Q: What does HSE12 give for Mo2WTiSi4 (Pmm2)?
A: The computed energy band gap is 0.00 eV.

Task: estimate the HSE06 result for Sr4N2HCl (R-3m, No. 166).
Answer: softest optical mode frequency at q = 0 (negative if unstable) 41.82 1/cm

Task: estimate the HSE06 result for La2PdZnAs2O2 (P-4m2, No. 115) (uniaxially strained by -0.8% along [100]).
Answer: average volume per atom 18.8 Å3/atom

Task: estimate the PBEsol0 result for zinc monoxide (F-43m, No. 216) (uniaxially strained by +1.2% along [001]).
Answer: softest optical mode frequency at q = 0 (negative if unstable) 403.1 1/cm